AM05 predicts that Al substituting for C in MgSnC2O6 (R-3) (1 in 14) has a total spin magnetic moment of the cell of 1 μ_B and a largest local magnetic moment (spin contribution) of 0.138 μ_B.

LDA gives the neutral H interstitial in CaMgSb2 (#59) (32-atom supercell, elemental reference states) (remark: doubtful: it includes the strain energy of another functional's geometry) an E_f of 0.42 eV.

WC gives the indium(II) telluride(101) surface (#140) (t_film = 8.1 Å) an IP of 4.25 eV.

r2SCAN+D3(BJ)-ATM gives Zr2Nb2CN3 (R3m) a calculated bandgap energy of 0.00 eV.